Simulation summary

crystal  symmetry  theory  shear modulus [GPa]  modulus of elasticity in tension [GPa]
Mg2CuAlGe2  P-4m2  PBE  15  41